Q: What does r2SCAN+rVV10 give for trigonal DyHoGeCl2 (P3m1, No. 156)?
A: The nearest-neighbour bond length d(Ho–Cl) is 2.79 Å, the nearest-neighbour bond length d(Dy–Cl) is 2.80 Å and the nearest-neighbour bond length d(Ho–Ge) is 2.82 Å.

Task: estimate the r2SCAN+rVV10 result for monoclinic Nd2Br5 (P21/m, No. 11).
Answer: nearest-neighbour bond length d(Nd–Br) 2.95 Å

Q: What does DFT (r2SCAN) give for tetragonal PdAu2 (I4/mmm, No. 139)?
A: The nearest-neighbour bond length d(Pd–Au) is 2.81 Å.

Q: What does r2SCAN+U give for monoclinic Na2MnSiO4(CO3) (P21/m, No. 11)?
A: The nearest-neighbour bond length d(C–O) is 1.23 Å, the nearest-neighbour bond length d(Si–O) is 1.62 Å, the nearest-neighbour bond length d(Mn–O) is 1.86 Å and the nearest-neighbour bond length d(Na–O) is 2.25 Å.

Task: estimate the DFT (r2SCAN) result for CaPtAl11 (C2/m).
Answer: dNN(Al–Al) 2.60 Å, nearest-neighbour bond length d(Pt–Al) 2.60 Å and nearest-neighbour bond length d(Ca–Al) 3.28 Å

Task: estimate the DFT (r2SCAN) result for orthorhombic La2RhPd (Amm2, No. 38).
Answer: nearest-neighbour bond length d(La–Rh) 2.88 Å and nearest-neighbour bond length d(Rh–Pd) 3.00 Å

Q: What does r2SCAN+rVV10 give for trigonal K3HCl2 (P-3m1, No. 164)?
A: The nearest-neighbour bond length d(K–H) is 2.92 Å and the nearest-neighbour bond length d(K–Cl) is 3.09 Å.

Task: estimate the DFT (r2SCAN) result for orthorhombic Hf2PdPt5 (Pbam, No. 55).
Answer: nearest-neighbour bond length d(Hf–Pt) 2.82 Å, nearest-neighbour bond length d(Pd–Pt) 2.82 Å and dNN(Pt–Pt) 2.83 Å

Q: What does r2SCAN+rVV10 give for triclinic C7H3Cl2NO4 (P-1, No. 2)?
A: The nearest-neighbour bond length d(H–O) is 1.01 Å, the nearest-neighbour bond length d(C–H) is 1.08 Å, the nearest-neighbour bond length d(C–O) is 1.22 Å, the nearest-neighbour bond length d(O–N) is 1.22 Å, the dNN(C–C) is 1.38 Å and the nearest-neighbour bond length d(C–Cl) is 1.72 Å.

Q: What does DFT (r2SCAN) give for tetragonal Y5Ru2Ga (I4/mcm, No. 140)?
A: The nearest-neighbour bond length d(Y–Ru) is 2.83 Å and the nearest-neighbour bond length d(Y–Ga) is 3.23 Å.

Task: estimate the DFT (r2SCAN) result for monoclinic Na2Lu3(TeO3)4I3 (P2/c, No. 13).
Answer: nearest-neighbour bond length d(Te–O) 1.89 Å, nearest-neighbour bond length d(Na–O) 2.25 Å, nearest-neighbour bond length d(Lu–O) 2.27 Å and nearest-neighbour bond length d(Na–I) 3.29 Å

Task: estimate the r2SCAN+U result for monoclinic CaCoF5 (P21/c, No. 14).
Answer: nearest-neighbour bond length d(Co–F) 1.84 Å and nearest-neighbour bond length d(Ca–F) 2.21 Å